compound	symmetry	system	theory	remark	result
titanium niobium silicide TiNbSi4	F222	-	PET-OMat-S (machine-learned potential)	-	lowest zone-centre optic mode frequency (negative when imaginary) 192.3 cm⁻¹
selenium oxydifluoride (SeOF2)	P21/m	at a pressure of 3 GPa	r²SCAN+D4	-	calculated Eg (direct) 4.408 eV
platinum silicide Pt3Si	Pm-3m	-	DFT-PBEsol	-	mean atomic volume 14 Å^3/atom
yttrium scandium indium nitride YSc2InN4	P4mm	+0.75% equibiaxial strain in (001)	GW (G0W0@r²SCAN)	-	calculated bandgap energy 1.4 eV
cadmium mercury telluride Cd3HgTe4	Amm2	-	DFT-PBEsol	-	E_form -0.3 eV/atom
indium gallium aluminum phosphide In4GaAlP6	P3m1	-	DFT-PBEsol	-	elastic stiffness coefficient c13 38.52 GPa; elastic stiffness coefficient c33 147.4 GPa; elastic stiffness coefficient c44 29.19 GPa; Hill-averaged Poisson ratio 0.287; Vickers hardness predicted by an empirical model 5.357 GPa; polycrystalline longitudinal elastic wave velocity vl 5.228 km/s
Pb2Sn2S3Se	Pm	-	WC	doubtful: it includes the strain energy of another functional's geometry	E_form -0.5 eV/atom
SiSn	R-3m	-	HISS+SOC	-	calculated Eg (direct) 1.069 eV
intermetallic SrNiAuZn2	Cmcm	-	PBEsol+DMFT	-	maximum PM-phase persistent d-shell moment 0.048 μB; largest equal-time local magnetic moment of any d shell 0.871 μB; quasiparticle mass enhancement 1/Z 1.118
BSi2As	I-42d	-0.75% equibiaxial strain in (001)	DFT-HSE06	-	lattice strain perpendicular to the (001) planes 0.483 %
Al7P4Sb3	R3m	-	r²SCAN+D3(BJ)-ATM+SOC	-	calculated Eg (direct) 0.643 eV
In2PBi	I-42d	-	WC	-	mean atomic volume 31 Å^3/atom